Formula, System, Functional, Remark, Height of the mobile cation above the layer's middle at s = 0.27 Å [Å], Height of the mobile cation above the layer's middle at s = 0.56 Å [Å], Height of the mobile cation above the layer's middle at s = 0.88 Å [Å], Height of the mobile cation above the layer's middle at s = 1.14 Å [Å], Height of the mobile cation above the layer's middle at s = 1.38 Å [Å], Height of the mobile cation above the layer's middle at s = 1.79 Å [Å]
monolayer CuInP₂S₆ in the CuInP₂S₆-type structure, "uniform polarization reversal at fixed lattice, starting with the dipole pointing up, s is the path length over all atoms", r2SCAN+rVV10, not checked against measurements, 1.13, 0.87, 0.59, 0.36, 0.18, 0.00